Computed values

Within PBE, the (10-11) surface of hexagonal-diamond Ge (space group P63/mmc) (10.9 Å film, hydrogen-capped) is found to have an ionisation energy of 4.44 eV.

Within PBE+D3(BJ), a sheet of hexagonal GaTe (space group P63/mmc) (3 layers) is found to have an ionisation energy of 4.70 eV. Experimentally, GaTe (C2/m) has an ionisation energy of 4.95 eV.

Within HSE06@PBE, a (010) slab of tsumgallite (HGaO2) (slab thickness = 6.0 Å) is found to have an ionisation energy of 8.77 eV.

Within vdW-DF-C09, a two-dimensional structure of beta-hafnium chloronitride (1 layer thick) is found to have an ionisation energy of 6.76 eV.

Within PBE+D4, a two-dimensional structure of 2H β-gallium monoselenide (N = 2 layers) is found to have an ionisation energy of 5.47 eV. As measured, GaSe (phase not stated) has an ionisation energy of 5.4 eV.

Within PBE, a (11-20) slab of WZ aluminium arsenide (slab thickness = 8.0 Å) is found to have an ionisation energy of 5.50 eV. Measurements on AlAs (F-43m) find an ionisation energy of 6 eV.

A (001) slab of reidite (zirconium(IV) silicate) (slab thickness = 5.3 Å) was studied in PBE, where its ionisation energy equals 7.34 eV.

Within LDA, a (0001) slab of beta-trigermanium tetranitride (space group P63/m) (slab thickness = 4.7 Å) is found to have an ionisation energy of 6.44 eV.